Cd5STe4 (I-4), +2.25% shear strain between [001] and [110]
functional: PBEsol+D3(BJ)
calculated smallest direct gap: 0.523 eV